Simulation summary

the reaction Ru(cymene)(tmm)* → Ru(tmm)* + cymene* on Ru(0001) precovered with 10.1 H per nm², 1.59 nm² cell, cymene: p-cymene, tmm: trimethylenemethane by RPBE//rev-vdW-DF2 (remark: the search may have missed a lower arrangement of the layer; DFT didn't follow the whole path; the clean surface's value is doubtful) -> TS energy shift, covered minus clean surface, gas-referenced 0.69 eV
the reaction Mo(CO)6* → Mo(CO)5* + CO* on Mo(321) precovered with 10.8 H per nm², 1.67 nm² cell by r2SCAN+rVV10//rev-vdW-DF2 (remark: the same calculation in rev-vdW-DF2 missed its lab check on clean surfaces' barriers; the saddle has no imaginary mode on a rigid slab; the clean surface was searched harder than the layer) -> TS energy shift, covered minus clean surface, gas-referenced 1.86 eV
surface reaction H2(ad) → 2 H(ad) on Ir(111) with coadsorbed cyclopentadienyl at 2.5 nm⁻², 1.61 nm² cell by r2SCAN+rVV10//rev-vdW-DF2 (remark: the same calculation in rev-vdW-DF2 missed its lab check on clean surfaces' barriers; the saddle is mainly another motion than the bond's breaking; the clean surface's cell may differ in width; the clean surface's value is doubtful) -> TS energy shift, covered minus clean surface, gas-referenced 0.07 eV
RhH(PF3)4* → RhH(PF3)3* + PF3* on Rh(111) with 1.9 PF3/nm² preadsorbed, 1.57 nm² cell by rev-vdW-DF2 (remark: this method missed its lab check on clean surfaces' barriers; it binds differently on the clean surface; the clean surface's value is doubtful) -> TS energy shift, covered minus clean surface, gas-referenced -0.63 eV